Calculated properties

crystal	symmetry	system	theory	result
Zn4OS3	P-43m, no. 215	-	r²SCAN	avg. Bader vol. (Zn) 12.4 Å³; avg. Bader vol. (O) 14.6 Å³; avg. Bader vol. (S) 24.9 Å³
Fe4Co3	C2/m, no. 12	-	r²SCAN	Fe 3d partial density of states at the Fermi level per eV per Fe atom 0.32; Co 3d partial density of states at the Fermi level per eV per Co atom 0.28
Na3Sc2AlSe6	C2/m, no. 12	-	r²SCAN	occupation n_3d per Sc atom 1.6; occupation n_3p per Al atom 1.7; occupation n_4p per Se atom 4.9; occupied Se 4p band center relative to the valence band maximum -2.03 eV
KNaNdNbO5	P4/nmm, no. 129	-	r²SCAN	⟨q_Bader⟩(K) 0.85 e; ⟨q_Bader⟩(Na) 0.87 e; ⟨q_Bader⟩(Nd) 2.24 e; ⟨q_Bader⟩(Nb) 2.70 e; ⟨q_Bader⟩(O) -1.33 e
Rb2CuAsO4	P21/m	-	r²SCAN	occupation n_4p per Rb atom 6.0; occupied Rb 4p band center relative to the valence band maximum -10.48 eV; occupation n_3d per Cu atom 9.6; occupied Cu 3d band center relative to the valence band maximum -1.34 eV; occupation n_4s per As atom 0.5; occupied As 4s band center relative to the valence band maximum -9.36 eV
BaAg2GeSe2S2	C2, no. 5	-	r²SCAN+rVV10	bulk modulus 42 GPa
Rh4IrPt5	P-1, no. 2	-	r²SCAN	elastic constant C11 461 GPa; elastic constant C12 195 GPa; elastic constant C13 202 GPa; elastic constant C22 450 GPa; elastic constant C23 211 GPa; elastic constant C33 446 GPa
NpHfS4	C2/m, no. 12	-	HSE06	calculated Eg (direct) 2.48 eV
Y5Al3	P63/mcm, no. 193	-	r²SCAN	plasma frequency 1.48 eV; rms band velocity at the Fermi level 1.34 ×10⁵ m/s; ρλ 34.1 ×10⁻¹⁶ Ω m²; lowest Drude plasma frequency 1.36 eV; maximum plasma frequency 1.68 eV; product of resistivity and electron mean free path along the most favourable axis 26.2 ×10⁻¹⁶ Ω m²
ZrPdAgAl	F-43m, no. 216	-	r²SCAN	ε″ (interband, 0.5 eV) 13; ε″ (interband, 0.75 eV) 30; ε″ (interband, 1 eV) 34; ε″ (interband, 1.25 eV) 28; ε″ (interband, 1.5 eV) 22; ε″ (interband, 2 eV) 12
ordered Rb0.5Na1.5S	C2/m, no. 12	-	r²SCAN+rVV10	atomic volume 24 Å³ per atom
LaAgZn	Pnma, no. 62	-	r²SCAN	ε″ (interband, 0.5 eV) 116; ε″ (interband, 0.75 eV) 65; ε″ (interband, 1 eV) 47; ε″ (interband, 1.25 eV) 30; ε″ (interband, 1.5 eV) 22; ε″ (interband, 2 eV) 13
Ag2PTeSe4	P1, no. 1	-	r²SCAN+rVV10	Ag 4d partial density of states at the Fermi level per eV per Ag atom 0.024; P 3p partial density of states at the Fermi level per eV per P atom 0.026; Te 5s partial density of states at the Fermi level per eV per Te atom 0.006; Te 5p partial density of states at the Fermi level per eV per Te atom 0.30; Se 4p partial density of states at the Fermi level per eV per Se atom 0.11
Lu2PdO4	Cmce	-	HSE06	calculated Eg (direct) 2.14 eV; calculated Eg^SOC 2.05 eV
TmIrSn	P-62m, no. 189	-	r²SCAN	shortest Ir–Sn bond length 2.74 Å; shortest Tm–Ir bond length 2.97 Å
NiPt2O6	P-31m, no. 162	-	HSE06	calculated spin-resolved band gap (one channel) 3.32 eV
AlSnAsO6	P-31c, no. 163	-	r²SCAN shifted to the HSE06 gap	direct absorption edge (α = 1 μm⁻¹) 3.85 eV; calculated onset energy in excess of the band gap Eg 0.13 eV; direct absorption edge (α = 10 μm⁻¹) 6.25 eV; direct optical absorption coefficient α at λ = 589 nm 0.00 per μm; photovoltaic efficiency limit of a 0.5 μm film from direct optical transitions 0.2 %
SrMg2Pd2Sn2	R-3m, no. 166	119Sn Mössbauer effect	r²SCAN	Sn isomer shift relative to CaSnO3 or SnO2 1.89 mm/s; quadrupole splitting ΔEQ of Sn 0.40 mm/s; electric field gradient Vzz at Sn -4.87 ×10²¹ V/m²; ηQ(Sn) 0.00
Y2Au2Pb	P42/mnm, no. 136	-	r²SCAN	intensity reflection coefficient at 450 nm 57 %; intensity reflection coefficient at 550 nm 64 %; intensity reflection coefficient at 633 nm 65 %; intensity reflection coefficient at 650 nm 65 %
BaPdAgGe2	I-4m2, no. 119	-	r²SCAN	plasma frequency 4.85 eV; rms band velocity at the Fermi level 6.51 ×10⁵ m/s; ρλ 14.6 ×10⁻¹⁶ Ω m²; lowest Drude plasma frequency 4.38 eV; maximum plasma frequency 5.67 eV; product of resistivity and electron mean free path along the most favourable axis 11.9 ×10⁻¹⁶ Ω m²
Gd4Si2O7S3	I41/amd, no. 141	-	r²SCAN shifted to the HSE06 gap	refractive index for 589 nm light polarised normal to the c axis 2.23; refractive index nc at 589 nm 2.24
Co2AlSi2	P-3m1, no. 164	-	r²SCAN	ħω_p (intraband, unscreened) 4.52 eV; minimum unscreened plasma energy over polarizations 3.79 eV; energy of the lowest plasmon mode 20.79 eV; solar-weighted absorptance of an optically thick sample 53 %; visible light transmittance of a 10 nm film 38 %; bandwidth of hyperbolic dispersion 0.00 eV
calcium sulphite (CaSO3)	Ama2, no. 40	-	r²SCAN	band-gap shift per unit pressure 2.6 meV/GPa; calculated ∂Eg/∂(ln V) -0.17 eV; calculated direct-gap volume deformation potential aV -0.14 eV; hydrostatic bulk modulus 67.0 GPa
Tl3ErI6	C2, no. 5	-	r²SCAN+rVV10	atomic volume 44 Å³ per atom